Calculated properties

We ran r2SCAN on a neutral missing magnesium atom in magnesium cadmium zinc sulfide (MgCdZnS3) (#8) (supercell size: 36 atoms) and found that its mean outward shift of the defect site's first shell of neighbours is 0.000 Å and its largest shift of a host atom is 0.088 Å. We ran r2SCAN on a neutral Co vacancy in RuCoAl (F-43m) (24-atom cell) and found that its mean outward shift of the defect site's first shell of neighbours is -0.051 Å and its largest shift of a host atom is 0.051 Å. We ran r2SCAN on a neutral missing oxygen atom in barium scandium iridium oxide (Ba2ScIrO6) (#225) (supercell size: 30 atoms) and found that its mean outward shift of the defect site's first shell of neighbours is 0.053 Å and its largest shift of a host atom is 0.139 Å. When a neutral missing tungsten atom (6-fold site) in tantalum tungsten molybdenum arsenide (TaW2MoAs6) (#8) (supercell size: 30 atoms) is calculated with r2SCAN, the mean outward shift of the defect site's first shell of neighbours is -0.025 Å and the largest shift of a host atom is 0.134 Å.